Calculated properties

r²SCAN run on Cu11Ga3(102) surface (Amm2) finished: surface energy per unit area = 1.5 J/m²
r²SCAN run on HoNi2Al5 (Immm), (001) surface, no spin finished: surface energy per unit area = 1.7 J/m²